Computed values

formula & system & functional & remark & relaxation volume in charge state +1 with the Fermi level at the valence band maximum [Å3] & defect relaxation volume in charge state +1 at E_F = E_CBM [Å3] \\
\hline
corundum (aluminum oxide) & Li interstitial defect, at the lowest point of the migration energy curve & DFT-PBEsol & a rival form or path lies close; not checked against measurements & 4.1 & 12.3 \\